Computed values

compound; case; method; remark; reaction energy from the separated reactants to the separated products [eV]
a-HfO₂ with an OH site density of 6.7 sites/nm²; "reaction O-H* + GaCl3 → O-GaCl2* + HCl at a full inhibitor layer of (dimethylamino)trimethylsilane (bound by SiMe3(NMe2) + H* → SiC3H9* + C2H7N; 2.5 per nm²), A = 1.19 nm² per cell"; optB88-vdW//r2SCAN+rVV10; "not checked against measurements; one patch of a glass that a learned potential made"; -0.54